Within B3LYP-D4/C-PCM with 12 explicit outer waters, aqueous [TeO(OH)2(H2O)] (seesaw, singlet) is found to have a ⟨r(Te–O_oxo)⟩ of 1.868 angstrom, a mean Te–O(hydroxo) distance of 1.979 angstrom, an average Te–O distance to the coordinated water molecules of 2.515 angstrom, a no. of H-bonds donated to outer H₂O of 4 and a number of solute–outer water hydrogen bonds with the solute as acceptor of 4.